Computed values

At the DD-r²SCANH with spin-orbit coupling level, KLiBa2Ge4Te (space group P-42m) shows a computed VBM–CBM gap of 1.54 eV.
At the r2SCAN meta-GGA level, Ca₁₅PoS₁₄ (space group P3̄m1, trigonal) shows a formation energy from the elements of -2.39 eV/atom.
According to r2SCAN meta-GGA, MgZr₄N₅ (space group I4/m, tetragonal) has a magnetic moment of 0.00 μ_B/atom.
According to HSE06 hybrid DFT, AlSi₂O₅F (space group P1̄, triclinic) has a computed VBM–CBM gap of 8.14 eV.
According to r2SCAN meta-GGA, a (502̄)-oriented Rh₅Si₄ surface (space group P2₁/m, monoclinic) has a surface energy per unit area of 1.99 J/m^2.
According to HSE06 hybrid DFT, Cd₄O(PO₄)₂ (space group P2₁/c, monoclinic) has a computed direct gap E_g^dir of 3.24 eV and a computed band gap including spin-orbit coupling of 3.23 eV.
According to HSE06 hybrid DFT, CaCu₂SnS₄ (space group P3₁21, trigonal) has a computed direct gap E_g^dir of 1.79 eV, a computed band gap including spin-orbit coupling of 1.78 eV, a density ρ of 3.95 g cm⁻³ and a decomposition energy (negative if stable) of 55 meV atom⁻¹.
According to the study of a defect in HSE06 (on r²SCAN's structures), an aluminum-on-titanium substitution in NdAgTi₂O₆ (space group Pmc2₁, orthorhombic) (remark: 4f levels left out) has a HSE06 donor charge transition level below the conduction band minimum of 3.52 eV, an E_A − E_VBM of the defect (HSE06) of 0.54 eV and a deepest defect level from the nearest band edge (HSE06) of 0.54 eV.
According to r2SCAN meta-GGA, a (112̄0)-oriented Al₂TeO₆ surface (space group P321, trigonal) has a surface energy per unit area of 1.36 J/m^2.
According to HSEsol, rock-salt lead selenide has a magnetic moment of 0.00 μ_B/atom.
At the r2SCAN meta-GGA level, a (112̄6)-oriented ScZr₃Fe₂Al₆ surface (space group R3m, rhombohedral) shows a surface energy per unit area of 1.80 J/m^2.
According to r2SCAN meta-GGA, calcium peroxide (space group C2/c, monoclinic) has a shear modulus μ of 47 GPa and a modulus of elasticity of 123 GPa.
According to r²SCAN+rVV10, MgGa₂I₈ (space group C2/m, monoclinic) has a density ρ of 4.54 g cm⁻³, a decomposition energy (negative if stable) of 6 meV atom⁻¹ and a cohesive energy per atom of 2.50 eV/atom.
According to r2SCAN meta-GGA, YHfRe₃Os (space group P6₃mc, hexagonal) has a formation energy from the elements of -0.34 eV/atom.
According to r2SCAN meta-GGA, Ag₅Pb₃Zn₈In(AsO₄)₁₂ (space group C2, monoclinic) has a bulk modulus K of 100 GPa.
At the r²SCAN+rVV10 level, Sr₂BiBr (space group I4₁/amd, tetragonal) shows a V/N of 36.6 A^3/atom.
According to r2SCAN meta-GGA, CeZr₃C₂N₂ (space group P6₃mc, hexagonal) has a crystal elongation from the Wulff construction of 1.17, a flatness of the equilibrium crystal habit of 1, a Wulff area fraction of the main facet family of 47 %, an average surface energy of the equilibrium crystal shape of 1.99 J/m^2, a formation energy of a 5-nanometer particle of -1.179 eV/atom and an ECS sphericity of 0.94.
According to r²SCAN+D4, TaTeSe (space group C2/m, monoclinic) has a V/N of 24.7 A^3/atom.
At the r2SCAN meta-GGA level, a (010)-oriented AcRhSi₃ surface (space group C2/m, monoclinic) shows a WF of 3.72 eV.
At the r2SCAN meta-GGA level, LiCuP2S6 (space group P42/m) shows a V/N of 22.2 A^3/atom.
According to r²SCAN+rVV10, Ta2Ni10BiSe3 (space group Amm2) has a formation energy from the elements of -0.30 eV/atom.
At the HSE06 hybrid DFT level, Y₄PtTe₅ (space group C2/m, monoclinic) shows a computed VBM–CBM gap of 0.12 eV.
According to GGA-PBEsol, Mg3MnBe2Al3 (space group P-62m) has a formation energy from the elements of 0.18 eV/atom.
According to r2SCAN meta-GGA, lithium borocarbide (space group P6₃/mmc, hexagonal) (gap: HSE06, wavelength: 589, thickness: 500) has a computed Kane energy at the minimum direct band gap of 7.71 eV.